Calculations on a (110) slab of SnGe3 (I-42d) (H-terminated 10.4 Å slab) with DFT-r2SCAN yield an electron affinity of 3.65 eV.
Calculations on the (11-20) surface of NiAgCu2 (R-3m) (6.6 Å film) with vdW-DF3-opt2 yield a DOS near E_F (about ±0.2 eV) of 0.668 states/eV per atom.
With DFT-PBEsol, we obtain for MgYHgTl (Imm2) an atomic volume of 23.3 Å³ per atom.
Calculations on monoclinic WO3 (P21/c) with GW (G0W0 from r2SCAN) (remark: doubtful: the cell's symmetry or starting geometry may have kept it from a lower structure) yield a theoretical width of the largest electronic gap close to E_F of 3.044 eV and a theoretical energy of the lowest unoccupied state relative to the highest occupied state of 3.044 eV. In the lab, it shows a band gap of 2.7 eV (n-type).
Calculations on Sc8PdCu2 (C2/m) with DFT-r2SCAN yield a length of lattice vector a of 16.01 Å, a cell length b of 4.736 Å, a c-axis length of 6.320 Å and a lattice angle β of the conventional cell of 109.2 deg.
Calculations on a neutral titanium monovacancy (site 2 of 2) in TiWN2 (P3m1) (32 atoms/cell) with v2-sregTM yield a DOS near E_F (about ±0.4 eV) of 0.489 states/eV per atom.
With vdW-DF, we obtain for Ge4Si (C2/m) (remark: doubtful: it includes the strain energy of another functional's geometry) a ΔE_f of 0.08 eV atom⁻¹.
Calculations on Sr2LuBiO6 (P2_1/c) with r2SCAN+D4 yield an atomic volume of 14.4 Å³ per atom.
With DFT-r2SCAN, we obtain for a (100) slab of Zr3SnN (Cmcm) (thickness t = 6.9 Å) a DOS near E_F (about ±0.2 eV) of 0.698 states/eV per atom.
With DFT-HSE06, we obtain for titanium-site hafnium in Ti2NbSn (P4/mmm) (1 in every 16 substituted) an energy of substitution of 0.29 eV.
With PET-OMAD-S (machine-learned potential), we obtain for Zn substituting for Tl in Tl2PdCl3Br (Amm2) (1 in 8) an energy of substitution of 1.12 eV.
Calculations on CsScUSe5 (Cmcm) with DFT-PBEsol yield a DOS near E_F (about ±0.4 eV) of 0.779 states/eV per atom, a spin polarization near E_F of 94.83 % and a largest local spin magnetic moment μ_spin of 1.843 Bohr magnetons.
With DFT-r2SCAN, we obtain for iridium-site ruthenium (site 2 of 3) in MgLa2Ir4Si3 (C222) (1 in every 12 substituted) a length of lattice vector a of 5.913 Å, a cell length b of 5.916 Å, a c-axis length of 10.33 Å, an average bond length at the dopant site (4 nearest neighbors) of 2.410 Å and a volume change per atom of 0.073 %.
Calculations on a neutral N vacancy (site 1 of 4) in Al2B5N7 (Cm) (70-atom cell) with rVV10 yield a total magnetization of the cell of 1 Bohr magnetons and a largest local spin magnetic moment μ_spin of 0.120 Bohr magnetons.
With DFT (LDA), we obtain for a neutral Ti-on-Pt antisite (site 2 of 4) in Ti2Pt9Ge (P4/mmm) (24-atom cell, from the pure elements) (remark: doubtful: it includes the strain energy of another functional's geometry) an energy of formation of -0.07 eV.
With r2SCAN+D3(BJ), we obtain for a (10-10) slab of Au2Zn3 (P-3m1) (thickness t = 11.1 Å) a DOS near E_F (about ±0.2 eV) of 0.291 states/eV per atom.
With r2SCAN+SOC, we obtain for cadmium-site copper in Cd2ZnSe3 (Imm2) (1 in every 10 substituted) (remark: doubtful: it includes the strain energy of another functional's geometry) an energy of substitution of 1.71 eV.
With DFT-PBEsol, we obtain for NiGaF6 (R-3) (remark: doubtful; without LO-TO splitting) a highest-frequency Γ mode without LO–TO splitting of 603 1/cm.
Calculations on a (11-20) slab of BaSrBiAt (R3m) (thickness t = 7.5 Å) with DFT-PBEsol yield an E_vac − E_VBM of 3.33 eV.
With MACE-MPA-0 (machine-learned potential), we obtain for YAuAl (Pnma) an atomic volume of 21.1 Å³ per atom.
Calculations on Y3Ag2Al (P4/mmm) with PET-OMAD-S (machine-learned potential) yield a ΔE_f of -0.37 eV atom⁻¹.
Calculations on Mg3Rh2Cu (P4/mmm) with DFT-PBEsol yield an elastic constant C33 of 168.9 GPa, an elastic constant C44 of 64.84 GPa, a Poisson's ratio from the Hill-averaged bulk and shear moduli of 0.290, a speed of sound (longitudinal, polycrystalline) of 5.263 km/s, a shear sound speed (polycrystalline) of 2.860 km/s and a Debye temperature Θ_D from the average sound velocity of 387.2 K.
Calculations on the (001) surface of HT-TiPtGe (Pnma) (3.7 Å film) with DFT-PBEsol yield a surface formation energy of 1.92 J/m².
Calculations on Fe substituting for Cu in Nb4Cu3 (Cmmm) (1 in 12) with SevenNet-0 (machine-learned potential) yield an energy of substitution of 0.11 eV.
With r2SCAN+rVV10, we obtain for a (100) slab of NiAgZn4 (C2/m) (thickness t = 8.6 Å) a surface formation energy of 1.26 J/m².
Calculations on tin-site bismuth in Ni3Sn (I4/mmm) (1 in every 8 substituted) with DFT-r2SCAN yield a length of lattice vector a of 3.769 Å, a c-axis length of 7.143 Å, an average bond length at the dopant site (12 nearest neighbors) of 2.654 Å and a volume change per atom of 0.946 %.
With DFT-HSE06, we obtain for a (001) slab of BaCuGa2 (Cmcm) (thickness t = 7.1 Å) (remark: doubtful: it includes the strain energy of another functional's geometry) a surface formation energy of 0.92 J/m².
Calculations on Co substituting for Pd in a sheet of FePd2O6 (1 in 8) with r2SCAN+rVV10 (remark: doubtful: the cells may be in different spin or electronic states, so their differences needn't come from the stated change) yield an energy of substitution of -3.20 eV.
With r2SCAN+rVV10, we obtain for CsCu3O2 (P-3m1) a theoretical width of the largest electronic gap close to E_F of 1.738 eV and a theoretical energy of the lowest unoccupied state relative to the highest occupied state of 1.738 eV.
With DFT-r2SCAN, we obtain for CuGaSeTe (I212121) an arithmetic mean of the Voigt and Reuss shear moduli of 29.71 GPa, a Young's modulus (Voigt–Reuss–Hill average) of 76.61 GPa, a Poisson's ratio from the Hill-averaged bulk and shear moduli of 0.289, a speed of sound (longitudinal, polycrystalline) of 4.175 km/s, a shear sound speed (polycrystalline) of 2.274 km/s and a Debye temperature Θ_D from the average sound velocity of 259.8 K.
With PET-OMAD-S (machine-learned potential), we obtain for TaVWSi6 (Fmm2) a lowest q = 0 optical phonon frequency ν_opt (minus sign if imaginary) of 127.1 1/cm.
With DFT (LDA), we obtain for Y2NiGe6 (Pm) a DOS near E_F (about ±0.4 eV) of 0.288 states/eV per atom.